Calculated properties

Formula, Space group, System, Functional, Result
Li9RhPt6Al20, C2/m, (10-3) surface, r²SCAN+rVV10, workfunction 3.7 eV
Ho6Ni13Ga3, Cmcm, -, r2SCAN, elastic shear modulus 59 GPa; Young's modulus (Y) 152 GPa